Calculated properties

r2SCAN predicts that Ga2InAg4 [Cmmm] has a silver 4d density of states at the Fermi energy per eV per silver atom of 0.061, an indium 5s density of states at the Fermi energy per eV per indium atom of 0.080, an indium 5p density of states at the Fermi energy per eV per indium atom of 0.48, a gallium 4s density of states at the Fermi energy per eV per gallium atom of 0.082 and a gallium 4p density of states at the Fermi energy per eV per gallium atom of 0.44.